Computed values

* NaPr(SeO₄)₂ [No. 2], O self-interstitial: r²SCAN with HSE06 band edges zero-phonon line (ZPL) for electron capture at q = 0 3.23 eV, Franck–Condon relaxation energy on electron trapping by the 0 charge state 3.15 eV
* Sc₃ZnN [No. 221], neutral N vacancy, μ_N at the N-rich limit: r2SCAN ΔEf 4.99 eV
* ordered W₀.₅Mo₀.₅S₂ [No. 35], S vacancy, reduced coordinates (0, 0.12, 0.33), position 4e: r²SCAN+rVV10 with HSE06 band edges unpaired electron count at charge 0 0.00, unpaired electron count at charge -1 1
* sinoite (Si₂N₂O), Al-H pair (Al_Si–Hᵢ): PBE0 (+/0) level relative to the valence band maximum 0.42 eV, (0/2-) level relative to the valence band maximum 5.15 eV